CoLa (space group P6_3/mmc, #194) / r²SCAN / magnetic moment: 0.00 μB/atom
Cs2LiSbS4 (space group I-42m) / r2SCAN+rVV10 / magnetic moment: 0.00 μB/atom